First-principles data

InGaZnO₄ in a low-density amorphous state at 5.53 g/cm³, O atom (bonded to 1 In, 1 Ga and 1 Zn; 3.76 Å from the defect) at interstitial H (charge -1; as H on metal; nearest metals In at 1.8 Å, In at 2.3 Å, Ga at 3.2 Å, Zn at 3.5 Å and Ga at 3.5 Å) by r2SCAN (remark: such values missed their lab check; a learned potential made the glass; usually not the lowest form at this charge) => ¹⁷O quadrupole coupling constant (C_Q) 5.54 MHz, electric-field-gradient (EFG) asymmetry η 0.51